Computed values

ScYN2 (P4/mmm) (uniaxially strained by +2% along [110]) was studied in r²SCAN, where its V/N equals 13.3 Å³/atom.